Calculated properties

Formula	Case	Functional	Remark	Result
O_i near the a-HfO2/a-InGaZn4O7 interface	3.3 Å into the amorphous InGaZn4O7 from interface 1, bonded to 1 O + 2 Zn at charge 0, bonded to 1 Hf + 3 Zn at charge -2	TASK	one site in one model; a metastable level in HSE06; the glass itself may hold the carrier; includes a wider rearrangement of the stack; the defect moves or rebonds away from this site; its depth differs with its charge; the same calculation in HSE06 missed its lab check	transition level above valence band of amorphous InGaZn4O7 (0/-1) 0.66 eV
underdense amorphous InGaZnO4 of density 5.53 g/cm³	Zn atom (neighbours O at 1.89, 1.89 and 1.91 Å; nearest metal Ga at 2.99 Å; 2.59 Å from the defect) at an O vacancy (charge +2; the missing O was bonded to 2 In and 1 Zn; nearest metals In at 2.2 Å, In at 2.4 Å, Zn at 2.6 Å, Zn at 3.7 Å and Zn at 3.7 Å)	LAK ΔSCF on r2SCAN geometries	not checked against measurements; a learned potential made the glass; without the cell's charged background, about 0.2 eV higher per unit of positive charge	core-level Zn 2p binding-energy shift (relative to its element's mean in the defect-free film) 0.75 eV
ring-opening step cyclo[C(CH)CCCHCH]* → CHC(C)CHCHC* on the Si-terminated NiSi2(111) surface	-	rev-vdW-DF2	not checked against measurements; the surface itself rearranges	reaction energy (each species adsorbed separately) 0.74 eV
β-Si3N4(0001) surface with 6.0 NH2 and 6.0 NH groups per nm²	adsorbed product of the step N-H* + SiCl4 → N-SiCl3* + HCl, adsorbate coverage of 0.67 per nm²	r2SCAN on r2SCAN+rVV10 geometries	the product may have lower forms	shift of the vacuum level by the adsorbate (relative to the adsorbate-free surface) 0.63 eV